formula, system, functional, remark, result
gaseous tris(methylcyclopentadienyl)yttrium (Y(MeCp)3), "C atom (bonded to 3 H and C; one of 3 alike), isolated molecule", PBEsol ΔSCF on r²SCAN+rVV10 geometries, "its lab check passed, but lacked some of these elements", C 1s photoelectron peak position on a vacuum-referenced binding-energy scale calibrated with one experimental line 290.56 eV; XPS chemical shift of C 1s vs. C bonded to 4 H in CH4(g) -0.28 eV
"first transition state for Si-N bond breaking in silicon nitride wet etching (cluster model Si(NH2)2(OH)-NH2, aqueous, H2O attack assisted by H3PO4)", "3 further explicit waters, etchant at 1 mol/L, associative path; at this point: Si-O forms", B3LYP-D4/C-PCM, -, length of the Si–N bond to the leaving group 1.877 Å; imag. freq. (abs. value) 92 cm⁻¹; length of the partially formed Si-O bond 2.445 Å; forming bond–leaving group bond angle 177 degrees
diamond (C), "Fe interstitial, charge -2, no free-carrier scattering, 1e20 defects/cm³", r²SCAN + T-matrix and Boltzmann transport, this method missed its lab check on dopants that give free carriers, average rate of phonon scattering by defects at 4 THz 2.3 ns⁻¹; average rate of phonon scattering by defects at 6 THz 21 ns⁻¹; average rate of phonon scattering by defects at 8 THz 330 ns⁻¹; average rate of phonon scattering by defects at 12 THz 270 ns⁻¹; average rate of phonon scattering by defects at 16 THz 250 ns⁻¹; average rate of phonon scattering by defects at 24 THz 220 ns⁻¹
substitutional F at the O site in a-InGaZnO with In:Ga:Zn = 1:1:2, "at an O site originally bonded to Zn at 1.93 Å, Zn at 2.01 Å, In at 2.08 Å, Zn at 2.11 Å", DD-PBE0, a learned potential made the glass; not checked against measurements; one site in one model, "energy of reaction of ½F2 with the oxygen vacancy of charge 0 to give a filled site of charge +1 (Fermi level at the bottom of the conduction band, negative if energetically favourable) -3.19 eV; energy of reaction of ½F2 with the oxygen vacancy of charge +2 to give a filled site of charge +1 (Fermi level at the bottom of the conduction band, negative if energetically favourable) -4.91 eV"
gaseous Al(vinyl), name: vinylaluminium, ωB97X-D3(BJ), -, ZPE 1.113 eV; minimum harmonic frequency ω_min 181 cm⁻¹; highest ν_harm 3169 cm⁻¹
Mo at the fcc Rh Σ5 (210)[001] symmetric tilt GB, one solute atom per 0.81 nm², r2SCAN, this method missed its lab check, "impurity segregation energy from substitutional solution in bulk rhodium, energetically most favourable site (negative if bound) -0.07 eV"
Ta(110) with its terrace covered by 3.3 Cl per nm², "etch step *TaO + *Cl → TaOCl(g) (the Ta is an adatom, and takes Cl from the terrace), 1.23 nm² cell", r²SCAN+rVV10, not checked against measurements; the open-shell product is less sure, energy of reaction with the products at infinite separation 6.10 eV; reaction energy of the product desorption step 5.78 eV; desorption energy of the gaseous product from its lowest adsorbed form found 6.21 eV
(001)-oriented SrRuO3/P4mm-PbTiO3/SrRuO3 heterostructure with SrO-terminated electrodes under short-circuit boundary conditions, "21 cation planes thick, ending in TiO2, cubic perovskite SrRuO3 strained to fit the film, abrupt single-domain model", r²SCAN+rVV10, not checked against measurements, out-of-plane strain at the film center relative to bulk with the same in-plane lattice parameters -3.8 %; average out-of-plane polar cation–anion displacement in the bulk 0.41 Å